r2SCAN predicts that orthorhombic NaLa2InS5 (space group Cmc2_1) has a ΔH_f of -1.85 eV/atom.
r²SCAN+rVV10 gives trigonal RbKPaBr6 (space group P-31c) a ΔH_f of -1.84 eV/atom.
r²SCAN+rVV10 predicts that monoclinic Na2CeNdSe4 (space group P2/m) has a ΔH_f of -1.95 eV/atom.
r²SCAN+rVV10 predicts that monoclinic C7H17Br2MnNO4 (space group P2_1) has a ΔH_f of -0.53 eV/atom.
r2SCAN gives tetragonal CrNi6Zn (space group P4/mmm) a ΔH_f of -0.06 eV/atom.
r²SCAN+U predicts that monoclinic Rb3La2CeO6 (space group C2/m) has a ΔH_f of -2.91 eV/atom.
r2SCAN predicts that BaCaRhIn2 (space group P4/mmm) has a ΔH_f of -0.52 eV/atom.
r²SCAN+rVV10 gives KPaPd2Sb2 (space group P-3m1) a ΔH_f of -0.68 eV/atom.
r2SCAN predicts that CuPaBO5 (space group C2/c) has a ΔH_f of -2.63 eV/atom.
r²SCAN+U+rVV10 gives hexagonal FrMnBr3 (space group P6_3/mmc) a ΔH_f of -1.62 eV/atom.
r2SCAN gives rhombohedral Ca2LaSbO6 (space group R-3) a ΔH_f of -2.83 eV/atom.
r2SCAN gives tetragonal IrCu4Zn4 (space group I4/mmm) a ΔH_f of -0.11 eV/atom.
r2SCAN predicts that tetragonal NbV2Ga4 (space group I4/mmm) has a ΔH_f of -0.34 eV/atom.
r²SCAN+U predicts that monoclinic Ca2FeNb2O8 (space group C2/c) has a ΔH_f of -2.92 eV/atom.
r2SCAN gives PdCu4Ga4 (space group I4/mmm) a ΔH_f of -0.13 eV/atom.
r2SCAN predicts that monoclinic Ca3P2F (space group C2/c) has a ΔH_f of -1.99 eV/atom.
r²SCAN+rVV10 gives monoclinic Na2(NH3)H2 (space group Cm) a ΔH_f of -0.27 eV/atom.
r²SCAN+rVV10 predicts that triclinic Ba2LaGaSe5 (space group P-1) has a ΔH_f of -1.96 eV/atom.
r²SCAN+rVV10 predicts that CsAuUS3 (space group Cmcm) has a ΔH_f of -1.38 eV/atom.
r²SCAN+rVV10 gives monoclinic In2NbCl4F2 (space group C2/m) a ΔH_f of -1.82 eV/atom.
r²SCAN+rVV10 gives orthorhombic Ag2GeSiSe4 (space group Pmn2_1) a ΔH_f of -0.26 eV/atom.
r²SCAN+rVV10 gives C14H16N6O2 (space group Cc) a ΔH_f of -0.06 eV/atom.
r2SCAN predicts that orthorhombic Pd14CuAg (space group Amm2) has a ΔH_f of 0.00 eV/atom.
r2SCAN gives Na3Rh2NpS6 (space group C2/m) a ΔH_f of -1.23 eV/atom.
r2SCAN gives tetragonal Ca5CuZn4 (space group P4/mmm) a ΔH_f of -0.17 eV/atom.
r2SCAN gives tetragonal Mg2ZnGa9 (space group P4/mmm) a ΔH_f of 0.02 eV/atom.
r2SCAN gives trigonal KFeInH6 (space group P312) a ΔH_f of -0.07 eV/atom.
r2SCAN predicts that SrNi4P2 (space group R-3m) has a ΔH_f of -0.64 eV/atom.
r2SCAN gives Pt6Cu5Sn (space group Cmmm) a ΔH_f of -0.26 eV/atom.
r²SCAN+U+rVV10 gives Tl2CrSnBr6 (space group P-1) a ΔH_f of -0.88 eV/atom.
r²SCAN+U gives triclinic MnSc2VO6 (space group P1) a ΔH_f of -3.10 eV/atom.
r²SCAN+rVV10 gives rhombohedral NaScGa2I6 (space group R3) a ΔH_f of -0.94 eV/atom.